When the reaction N2H4* → 2 NH2* on Ru(10-15) precovered with 0.6 cymene per nm² (1.69 nm² cell, cymene: p-cymene) is calculated with rev-vdW-DF2 (remark: not checked against measurements; the search may have missed a lower arrangement of the layer), the reaction energy (each species adsorbed separately) is -2.47 eV.
We ran ωB97M-V//r²SCAN+rVV10 on the ligand transfer F* + SiHCl(CH3)2 → H* + SiFCl(CH3)2, which hands H to a top Zn atom (originally bonded to 5 F) on ZnF2(110) (surface area of 1.65 nm² per cell) (remark: r2SCAN+rVV10 missed its lab check on barriers; a lower path may exist; the barrier may be largely the molecule's release from another site) and found that its activation barrier (from the adsorbed state) is 1.27 eV, its transition-state energy (relative to the separated reactants) is 0.23 eV and its reverse barrier (from the adsorbed products) is 1.37 eV.